Within r2SCAN meta-GGA, Cl on O's site in amorphous In-Ga-Zn oxide (In:Ga:Zn = 4:2:3) (at an O site originally bonded to Ga at 1.89 Å, Ga at 1.92 Å, In at 2.29 Å, In at 2.30 Å) (remark: a learned potential made the glass; not checked against measurements; one site in one model; in a larger cell the conduction band may take its electrons; includes a lasting rearrangement of the glass) is found to have a (+/-) thermodynamic transition level below the conduction band edge of -1.35 eV. Within transition-state theory on rev-vdW-DF2//r2SCAN+rVV10, the reaction [C2H5O]* + MoOCl4 → Cl* + [C2H5O]MoOCl3 at a full inhibitor layer of ethanol (bound by EtOH + OH* → C2H5O* + H2O; 5.4 per nm²), less one molecule per cell, on amorphous Al<sub>2</sub>O<sub>3</sub> with 7.2×10¹⁴ OH/cm² (lateral cell area 1.11 nm², under 10 Pa of gas) (remark: not checked against measurements; an unconfirmed saddle; in the adsorbed product the ligand only bridges to the surface; one patch of a glass that a learned potential made; the slab has a lower form; with estimated vibrations) is found to have a log₁₀ of the net reaction rate per surface site (s⁻¹) at 250 °C, side reactions ignored of 0.6, a log₁₀ of the net reaction rate per surface site (s⁻¹) at 400 °C, side reactions ignored of 0.5 and a log₁₀ of the net reaction rate per surface site (s⁻¹) at 550 °C, side reactions ignored of 0.3. Within HSE06 on r2SCAN+rVV10 geometries, an Y_Hf–V_O pair at the 180° domain wall lying in the (010) plane of the polar o-phase (Pca2₁) of HfO<sub>2</sub> (with the tetragonal pattern reversed and the polar layers in register, which is locally Pbca, charge +1, defect at (0, 0, 0) and (0.25, -0.25, -0.25) of the non-polar parent's cell, 3-fold O site, one defect per 53 Å² of wall, wall moving with oxygen staying in its cation tetrahedron) (remark: not checked against measurements) is found to have a domain-wall motion barrier without the defect, for the same wall area of 1.934 eV. An yttrium substitutional on germanium (Y<sub>Ge</sub>) in argutite (germanium dioxide) (lowest-energy configuration for each charge state) was studied in HSEsol (remark: the supercell may bias an open shell's anisotropy; not checked against measurements), where its lowest principal elastic dipole moment at charge 0 (positive sign: defect expands the lattice) equals 19.9 eV, its intermediate eigenvalue of the elastic dipole tensor in charge state 0 (positive for lattice expansion) equals 28.4 eV and its P<sub>1</sub> in the 0 charge state (elastic dipole principal values ordered P<sub>1</sub> ≥ P<sub>2</sub> ≥ P<sub>3</sub>, positive for dilatation of the crystal) equals 35.4 eV. Within LC-ωPBE-D3(BJ)/SMD//B3LYP-D4, aqueous-phase rupture of the Si–O linkage in Si(OSiH<sub>3</sub>)F<sub>2</sub>-OSiH<sub>3</sub>, a cluster mimicking SiO<sub>2</sub>, by OH⁻ in the presence of N(CH<sub>3</sub>)<sub>4</sub>⁺ (microsolvated by 3 additional H2O, c(preassociated etchant) = 1 mol/L, associative path) (remark: this method missed its lab check) is found to have a largest free energy barrier at 25 °C measured from the reactants or any preceding minimum of 67.4 kJ/mol and a log10 of the Eyring rate constant per bond (s⁻¹) at 25 °C and 1 M preassociated etchant of 1.0. Within RPBE//rev-vdW-DF2, the surface reaction TiCl<sub>2</sub>* + H* ⟶ TiCl* + HCl* on the N/Ti-terminated TiN(100) slab (remark: the saddle is only one stage's, and another may be higher; freeing the products takes more than this barrier; DFT didn't follow the whole path; a reactant or product has no intact minimum) is found to have an E<sub>a</sub> relative to separately adsorbed reactants of 2.47 eV. Within rev-vdW-DF2 on r2SCAN+rVV10 geometries, single Ca atom on freestanding pristine monolayer 1T-PtSe<sub>2</sub> (remark: the same calculation in r2SCAN+rVV10 missed its lab check) is found to have an adsorption energy at the most stable site, relative to the isolated atom (positive = bound) of 2.43 eV. Within HSE06 hybrid DFT, (Ca, Si)-codoped w-Al<sub>0.75</sub>Sc<sub>0.25</sub>N with Ca on 2.08% and Si on 2.08% of cation sites (zero stress, one Al<sub>34</sub>Sc<sub>12</sub>SiCaN<sub>48</sub> special quasirandom structure (SQS)) (remark: the same calculation in r2SCAN+rVV10 missed its lab check) is found to have an ε<sub>∞</sub>,⊥ of 4.62 and an ion-clamped dielectric constant parallel to c of 4.81. H<sub>2</sub>_ads + F_ads -> HF_ads + H_ads on Ti<sub>5</sub>Si<sub>3</sub>(0001) (mixed Si/Ti-terminated) was studied in optB88-vdW//rev-vdW-DF2 (remark: not checked against measurements; the program warned about an electronic state), where its Δ<sub>r</sub>E for separately adsorbed species equals 1.16 eV. Within GGA-PBEsol, a SrTiO<sub>3</sub>–LaAlO<sub>3</sub> perovskite superlattice with (001) orientation (2 and 2 cation planes in turn, stress-free, space group P4bm, pseudocubic axes a ≤ b, single domain at 0 K and fixed strain) (remark: the same calculation in r2SCAN+rVV10 missed its lab check; its symmetry isn't settled; omits the quantum motion that keeps real SrTiO3 non-polar) is found to have a dielectric constant κ normal to the layers, averaged over the field range ±1 MV/cm of 32.5, a polarization induced by 1 MV/cm (normal to the layers, in the stiffer sense) of 2.76 μC/cm², an energy density stored at 1 MV/cm (normal to the layers, in the stiffer sense) of 1.37 J/cm³, a polarization induced by 1 MV/cm (normal to the layers, in the softer sense) of 2.82 μC/cm² and an energy density stored at 1 MV/cm (normal to the layers, in the softer sense) of 1.41 J/cm³. Br on As's site in zinc-blende InAs was studied in HSE06 + a hydrogenic model with r2SCAN's band mass (remark: spin-orbit coupling matters here, and is left out; this method missed its lab check), where its (2+/+) thermodynamic transition level above the valence band edge equals 0.42 eV, its (2+/+) thermodynamic transition level below the conduction band edge equals 0.01 eV, its (+/0) thermodynamic transition level above the valence band edge equals 0.43 eV and its (+/0) thermodynamic transition level below the conduction band edge equals 0.00 eV. atomic F adsorbed on Si(100)-(2×1), with one F on each dimer atom (at an adsorbate coverage of 0.85 per square nanometre) was studied in RPBE-D3//r2SCAN+rVV10 (remark: not checked against measurements; a bond of the surface opens), where its adsorbate binding energy E<sub>b</sub> (more negative = stronger binding) equals -3.81 eV and its adsorption energy with respect to 1/2 F<sub>2</sub>(g) equals -2.83 eV. N on W's site in free-standing monolayer WSi2N4 was studied in dielectric-dependent range-separated hybrid r2SCAN, where its upper limit of the stable charge-state range equals 1 e and its q<sub>min</sub> (stable charge states) equals -2 e. A hydrogen substitutional (H<sub>C</sub>) in diamond (carbon) (net charge -1 e, 2 unpaired e⁻, H relaxed away from the ideal site) was studied in r2SCAN meta-GGA, where its minimum principal value of the onsite force-constant tensor Φ<sub>ii</sub> of the hydrogen atom equals 6.2 eV/Å², its intermediate principal value of the onsite force-constant tensor Φ<sub>ii</sub> of the hydrogen atom equals 6.2 eV/Å² and its maximum principal value of the onsite force-constant tensor Φ<sub>ii</sub> of the hydrogen atom equals 33.3 eV/Å². The reaction [C2F3O2]* + HfCp(NMe2)3 → NMe2* + [C2F3O2]Hf(C5H5)(NMe2)2* (HfCp(NMe2)3 = (cyclopentadienyl)tris(dimethylamido)hafnium) at a full inhibitor layer of CF3COOH (bound by CF3COOH → C2O2F3* + ½ H2; 6.1 per nm²) on clean (111) surface of copper (lateral cell area 1.48 nm², under 10 Pa of gas) was studied in transition-state theory on rev-vdW-DF2//r2SCAN+rVV10 (remark: not checked against measurements; a surface atom is drawn up, over an unknown barrier; an unconfirmed saddle; its electronic state is in doubt; the adsorbed precursor is ionized, so this holds only at about one per cell; with estimated vibrations), where its activation energy for reaction out of the adsorbed state from the Arrhenius equation at 250 °C equals 2.05 eV, its log k (base 10, k in s⁻¹) for the surface reaction from the adsorbed state at 250 °C equals -7.0 and its log10 of the site-normalised forward rate (s⁻¹) at 250 °C, reverse step neglected equals -13.6. Within optB88-vdW//rev-vdW-DF2, the reaction BO* → B* + O* on Ni-terminated δ-Ni2Si(100) (axes b < a < c) (remark: the same calculation in rev-vdW-DF2 missed its lab check) is found to have a forward barrier E<sub>a</sub>,fwd, referenced to the adsorbed reactant of 2.13 eV. W migration by the interstitial mechanism in Ti2AlN (P63/mmc) was studied in r2SCAN meta-GGA, where its W magnetic moment in the lowest-energy configuration equals 0.0 μB, its relaxation volume in the lowest-energy state equals 14.8 Å3, its shortest W–Al interatomic distance in the most stable configuration equals 2.38 Å and its shortest W–Ti interatomic distance in the most stable configuration equals 2.61 Å. Within harmonic transition-state theory on RPBE//rev-vdW-DF2, the reaction cyclo[CH2CH2CH2CH2CHCH]* → cyclo[CH2CH2CH2CHCHCH]* + H* on Si-terminated C49-TiSi2(021) (axes a < c < b) is found to have a log10 k<sub>fwd</sub> (s⁻¹) at 200 °C of 2.0, a log10 k<sub>fwd</sub> (s⁻¹) at 300 °C of 4.0, a log10 k<sub>fwd</sub> (s⁻¹) at 400 °C of 5.5 and a log10 of the reaction probability per incident gas molecule at 300 °C of -13.6. Within r2SCAN+rVV10, the tetragonal (P42/nmc) phase of HfO<sub>2</sub> doped with Ca on 6.25% of cation sites, with 3.12% of the O sites vacant for charge compensation (epitaxially strained to the (111) plane of the polar phase at 0% biaxial strain, in its own lowest-energy orientation, single Hf<sub>30</sub>Ca<sub>2</sub>O<sub>62</sub> SQS) (remark: not checked against measurements; the tetragonal cell is distorted, and is tetragonal only on average) is found to have a shortest edge length of the pseudo-cubic unit cell of 5.092 Å, an intermediate pseudo-cubic cell parameter of 5.116 Å and a longest pseudocubic lattice constant of 5.146 Å. Within transition-state theory on rev-vdW-DF2//r2SCAN+rVV10, the reaction Hf(OiPr)4 → Hf(OiPr)3* + OiPr* (Hf(OiPr)4 = tetraisopropoxohafnium) at a full inhibitor layer of bis(dimethylamino)dimethylsilane (bound by SiMe2(NMe2)2 → SiC4H12N* + C2H6N*; 1.3 per nm²), less one molecule per cell, on clean (110) surface of tungsten (lateral cell area 1.48 nm², under 10 Pa of gas) (remark: not checked against measurements; with estimated vibrations) is found to have an activation energy for reaction out of the adsorbed state from the Arrhenius equation at 250 °C of 0.44 eV, a log k (base 10, k in s⁻¹) for the surface reaction from the adsorbed state at 250 °C of 8.9, a log10 of the rate constant of the reverse reaction in s⁻¹ at 250 °C of 11.8 and a log10 of the site-normalised forward rate (s⁻¹) at 250 °C, reverse step neglected of 4.1. Within r2SCAN meta-GGA, an In atom (bonded to 5 O; 3.05 Å from the defect) at interstitial H (charge +1; as a hydroxyl; nearest metals Ga at 2.5 Å, Zn at 2.5 Å, Zn at 2.7 Å, Ga at 2.8 Å and Ga at 3.0 Å) in glassy InGaZnO<sub>4</sub> (remark: such values missed their lab check, which had only other elements; a learned potential made the glass; includes a lasting rearrangement of the glass) is found to have a ¹¹⁵In nuclear quadrupole coupling constant (C_Q) of 120 MHz and an electric field gradient asymmetry parameter of 0.82. Within r2SCAN+rVV10, the reaction NH2* + H2O2 → OOH* + NH3 (surface group's replacement) on amorphous Si2N2O with 1.7 NH2, 3.4 OH and 3.4 NH per nm² (A = 1.18 nm² per surface cell) (remark: not checked against measurements; its edge-sharing tetrahedra may be unusually reactive; one patch of a glass that a learned potential made) is found to have a barrier height referenced to the adsorbed state of 0.65 eV, a ΔE‡ measured from the infinitely separated reactants of -0.14 eV and a reverse barrier height with respect to an intermediate of 0.96 eV. Within ωB97M-V//PBE0-D3(BJ), the gas-phase reaction TeH(OEt) → TeH2 + MeCHO (remark: not checked against measurements) is found to have a single-step barrier height in enthalpy at 298 K of 252.5 kJ/mol, a one-step activation free energy at 298 K and 1 bar of 254 kJ/mol, a one-step activation free energy at 500 K and 1 bar of 254 kJ/mol and a one-step activation free energy at 700 K and 1 bar of 254 kJ/mol. the splitting of the silicon–hydrogen bond of SiH<sub>2</sub>(GeH<sub>3</sub>)–H (a cluster mimicking SiGe) by the OH⁻ anion in water (associative pathway, 3 additional explicit waters, etchant concentration 1 mol/L) was studied in ωB97M-V/SMD//B3LYP-D4 (remark: this method missed its lab check), where its reactant-complex free energy at 25 °C, referenced to the free reactants equals 29.3 kJ/mol, its ΔG<sub>TS1</sub> relative to the sum of the isolated reactants (Si–O bond making, T = 25 °C) equals 52.7 kJ/mol, its ΔG(INT1, adduct) at 25 °C relative to separated reactants equals 22.0 kJ/mol, its ΔG of TS2 vs. separated reactants (Si–H cleavage, 25 °C) equals 67.8 kJ/mol, its ΔG of the second intermediate vs. separated reactants (bond broken, new group bound to the center, 25 °C) equals 54.0 kJ/mol and its ΔG of the product complex vs. separated reactants (25 °C) equals -61.3 kJ/mol.